Formula & Space group & Functional & Formation enthalpy [eV atom⁻¹] \\
\hline
Cs₂PtHg & Cmcm & PBE & -0.1 \\
Ba₂Pb(BO₃)₂ & C2/m & r2SCAN & -2.6 \\